Compound & System & Method & Remark & Initial-state energy relative to the isolated neutral dangling bond and gas-phase H$_{2}$S [eV] \\
\hline
a Si dangling bond (backed by two O and one Si) near the interface of SiO2 on Si(110) & 1.4 Å into the amorphous SiO2 from interface 1, total charge 0, reaction: among the atoms of Si• + H2S, a step that breaks S-H and forms Si-H & r²SCAN & one path at one site in one model; the reactants have a lower arrangement; not checked against measurements & 0.57 \\